First-principles data

TiP2O6 [R-3]
functional: r2SCAN+rVV10
magnetic moment: 0.00 μB per atom

beta-KSiH3 [Pnma]
functional: GGA-PBE
density: 1.41 g/cm³
energy above competing phases: 23 meV/atom
cohesive energy: 2.58 eV/atom

trigonal MgBaO2 [P3_121, no. 152]
functional: HSE
volume: 16.9 Å³ per atom

monoclinic MnCoO2 [P2_1/c, no. 14]
functional: r2SCAN+U
density: 4.58 g/cm³
energy above competing phases: 51 meV/atom

tetragonal RhNi [I4_1/amd, no. 141]
functional: r²SCAN
largest atomic moment: 0.96 μB
magnetisation: 0.78 T
size of the spin polarisation at Fermi level: 18 %
lead of parallel spins over the best other order: 13 meV per magnetic atom

hexagonal GaRh2La [P6_3/mmc, no. 194]
functional: r²SCAN
magnetic moment: 0.00 μB per atom

MoBr2Cl [Pmmn]
functional: r2SCAN+rVV10
formation energy: -0.93 eV per atom

rhombohedral NiBiF6 [R-3, no. 148]
functional: r2SCAN+U
volume: 14.3 Å³ per atom

monoclinic Mo3SeI4 [C2/m, no. 12]
functional: r²SCAN
density: 4.97 g/cm³
energy above competing phases: -2 meV/atom
cohesive energy: 3.55 eV/atom

rhombohedral U2CaRbSe4 [R-3m, no. 166]
functional: GGA-PBE
volume: 28.0 Å³ per atom

trigonal MnMg2NCl3 [P3m1, no. 156]
functional: r²SCAN
density: 2.67 g/cm³
cohesive energy: 3.71 eV/atom
states at Fermi level: 0.035 per eV per atom

monoclinic BiCsP2S6 [P2_1, no. 4]
functional: DD-r2SCANH with spin-orbit coupling
computed band gap: 2.93 eV